Simulation summary

At the r²SCAN level, P8TeSe11 (P1, #1) (remark: doubtful: it includes the strain energy of another functional's geometry) shows a ΔH_f of -0.05 eV atom⁻¹.

According to OFR2, Y6Ga2CN (P4/mmm, #123) has a ΔH_f of -0.87 eV atom⁻¹.

According to PET-OMat-S (machine-learned potential), Fe5CoNi6 (Cmmm, #65) has a ΔH_f of -0.06 eV atom⁻¹.

At the vdW-DF2 level, Mg3ZnSTeSe2 (Amm2, #38) shows a ΔH_f of -1.17 eV atom⁻¹.

At the r²SCAN level, Ta4Nb3 (P6/mmm, #191) shows a ΔH_f of 0.13 eV atom⁻¹.

According to MACE-MPA-0 (machine-learned potential), WMoRu5Ir (C2) has a ΔH_f of -0.14 eV atom⁻¹.

According to vdW-DF-cx, TaRhAu (I4mm, #107) (remark: doubtful: it includes the strain energy of another functional's geometry) has a ΔH_f of -0.36 eV atom⁻¹.

According to PBEsol, Zr3TiSb4 (P-3m1, #164) has a ΔH_f of -0.65 eV atom⁻¹.